When conduction electrons in GaGeS [R-3m] is calculated with HSE06+SOC, the maximum PF/τ at room temperature is 1.9 ×10¹⁰ W/(m K² s), the maximum PF/τ at 600 K is 12 ×10¹⁰ W/(m K² s) and the maximum PF/τ at 900 K is 31 ×10¹⁰ W/(m K² s).
We ran r²SCAN on AgHg3SbO6 [R-3c] and found that its mean on-site force constant Φii of Ag is 46 N/m, its mean on-site force constant Φii of Hg is 215 N/m, its mean on-site force constant Φii of Sb is 525 N/m and its mean on-site force constant Φii of O is 196 N/m.
We ran HSE06+SOC on positive charge carriers (holes) in Ba5Bi2OTe [P4/mmm] and found that its Seebeck coefficient α for a doping density of 1e+18/cm³ at room temperature is 323 μV K⁻¹, its Seebeck coefficient α for a doping density of 1e+19/cm³ at room temperature is 145 μV K⁻¹ and its Seebeck coefficient α for a doping density of 1e+20/cm³ at room temperature is 26 μV K⁻¹.
When AgIn2SbTe2 [Cmc21] is calculated with r²SCAN+rVV10 and r²SCAN (remark: signs depend on the cell's orientation), the piezoelectric coefficient d15 is -3.7 pC/N, the piezoelectric coefficient d24 is 8.0 pC/N, the piezoelectric coefficient d31 is -0.8 pC/N, the piezoelectric coefficient d32 is -0.4 pC/N and the piezoelectric coefficient d33 is -2.1 pC/N.